## orthorhombic PdSi(001) surface, 12.2 Å slab
DFT-LDA results
surface energy: 2.05 J/m²

## PbSnSTe(010) surface in Cm, 8.8 Å slab
PET-MAD-S 1.6 (machine-learned potential) results
surface energy: 0.19 J/m²

## wurtzite AlN(10-10) surface in P63mc, 10.8 Å slab
GGA-PBEsol results
remark: doubtful: it includes the strain energy of another functional's geometry
surface energy: 2.28 J/m²

## CdPbTe2(11-20) surface in R-3m, 4.5 Å slab
r2SCAN+rVV10 results
surface energy: 0.29 J/m²